Calculated properties

crystal & space group & functional & result \\
\hline
Ba2Ca2SbAsO & I4mm & r2SCAN+rVV10 & density-of-states mass of conduction electrons 0.30 m_e; effective density of states at the conduction band edge at room temperature 4.1e+18 per cm³; energy offset of the second conduction band from the first 1.03 eV; hole mass 0.30 m_e; hole density-of-states effective mass 0.79 m_e; effective valence band density of states (300 K) 1.8e+19 per cm³ \\
NbFeBa4O8 & #14 & r2SCAN+U & density-of-states mass of conduction electrons 3.7 m_e; effective density of states at the conduction band edge at room temperature 1.8e+20 per cm³; gap to the next-higher conduction band in the same spin channel 0.02 eV; ΔE from CBM to opposite-spin CBM 0.07 eV; hole mass 13 m_e; hole density-of-states effective mass 9.3 m_e \\
CrBe2TlF8 & #148 & r2SCAN+U & density-of-states mass of conduction electrons 22 m_e; effective density of states at the conduction band edge at room temperature 2.6e+21 per cm³; gap to the next-higher conduction band in the same spin channel 0.00 eV; ΔE from CBM to opposite-spin CBM 0.84 eV; hole mass 4.5 m_e; hole density-of-states effective mass 10 m_e \\
Tl2HI2 & #12 & r2SCAN+rVV10 & density-of-states mass of conduction electrons 1.3 m_e; effective density of states at the conduction band edge at room temperature 3.5e+19 per cm³; energy offset of the second conduction band from the first 0.64 eV; hole mass 1.0 m_e; hole density-of-states effective mass 1.2 m_e; effective valence band density of states (300 K) 3.3e+19 per cm³ \\